Computed values

NbOI2-structured monolayer NbOBr2 (at -1% biaxial strain, uniform polarization reversal at fixed lattice, s is the path length over all atoms) was studied in r²SCAN+rVV10 (remark: not checked against measurements), where its metal off-centring along the M–O chain axis at s = 0.09 Å equals 0.02 angstrom, its metal off-centring along the M–O chain axis at s = 0.15 Å equals -0.02 angstrom, its metal off-centring along the M–O chain axis at s = 0.24 Å equals -0.07 angstrom, its metal off-centring along the M–O chain axis at s = 0.3 Å equals -0.04 angstrom and its metal off-centring along the M–O chain axis at s = 0.37 Å equals 0.00 angstrom.